monoclinic P₂S₈ in No. 9; r2SCAN+D4; E_f: -0.07 eV/atom
rhombohedral Cs₃F₆Sc in No. 167; HSE06 hybrid DFT; calculated minimum direct band gap: 8.22 eV
tetragonal NdSbSc in No. 139; DFT (PBE); E_f: -0.87 eV/atom
orthorhombic CrO₄Os in No. 65; r2SCAN meta-GGA; E_f: -1.67 eV/atom